- orthorhombic Li8Sb2S (Immm), Mössbauer signal from 121Sb nuclei: r²SCAN isomer shift against InSb (Sb) 2.05 mm/s, quadrupole coupling (Sb) 2.40 mm/s, field gradient Vzz (Sb) -5.47 ×10²¹ V/m², field gradient's asymmetry (Sb) 0.02
- triclinic SrAl2(P2O7)2 (P-1): HSE computed least direct gap 7.32 eV, computed band gap with spin-orbit coupling 7.28 eV
- orthorhombic Li4CrO4 (Cmcm): r²SCAN+U computed least direct gap 1.97 eV
- rhombohedral Mg4MnTa3N8 (R-3m): r²SCAN resistivity times mean free path along worst axis 30.3 ×10⁻¹⁶ Ω m², spin polarisation of current -21 %
- Ba4Pd3NbO12 (R-3m): r²SCAN density 6.78 g/cm³
- triclinic C12H12BIN2O3 (P-1): r²SCAN+rVV10 nearest neighbours (H–O) 0.97 Å, nearest neighbours (H–N) 1.02 Å, nearest neighbours (C–H) 1.08 Å, nearest neighbours (C–O) 1.25 Å, nearest neighbours (C–N) 1.33 Å, nearest neighbours (B–O) 1.36 Å
- monoclinic VGa2Al8 (C2/m): r²SCAN quadrupole coupling size (Ga) 4.96 MHz, highest NQR line (Ga) 2.76 MHz
- orthorhombic FeCu5 (Amm2): r²SCAN nearest neighbours (Cu–Cu) 2.49 Å, nearest neighbours (Fe–Fe) 2.49 Å
- orthorhombic MgGaSi (Pnma): r²SCAN wavelength (dip in reflectance) 580 nm, reflectance (dip in reflectance) 60 %
- Hg2Mo2O7 (P2/c): r²SCAN nearest neighbours (Mo–O) 1.71 Å, nearest neighbours (Hg–O) 2.11 Å
- monoclinic InV(PO4)2 (C2/m): r²SCAN+U gap slope with pressure 2.8 meV/GPa, computed gap slope with log volume -0.28 eV, computed least direct gap slope with log volume -0.31 eV, log moment slope with log volume 0.10, hydrostatic bulk modulus 103 GPa
- tetragonal Ba5Si3F (I4/mcm): r²SCAN mean interband ε2 from 800 to 2500 nm 5.6
- La5Cu4P4O4Cl2 (I4/mmm): r²SCAN interband ε2 (0.5 eV) 8.2, interband ε2 (0.75 eV) 2.1, interband ε2 (1 eV) 3.7, interband ε2 (1.25 eV) 6.3, interband ε2 (1.5 eV) 3.9, interband ε2 (2 eV) 2.6
- Cr4GeAsN2 (P-6m2): r²SCAN mean Bader charge (Cr) 1.20 e, mean Bader charge (Ge) -0.69 e, mean Bader charge (As) -0.89 e, mean Bader charge (N) -1.61 e
- tetragonal Hf6AlSn (P4/mmm): r²SCAN permittivity at 633 nm (ε1) -3.2, permittivity at 633 nm (ε2) 21
- orthorhombic BaCo2Sn8 (Cccm): r²SCAN magnetic moment 0.00 μB/atom